Computed values

HfTi₂In (P4/mmm) was studied in DFT (PBEsol) (remark: without LO-TO splitting), where its highest-frequency Γ mode without LO–TO splitting equals 255 cm⁻¹.

K2ThGeSeS3 (Pm) (on the lattice of K2ThSnSeS3) was studied in DFT (PBEsol) (remark: without LO-TO splitting), where its highest-frequency Γ mode without LO–TO splitting equals 273 cm⁻¹.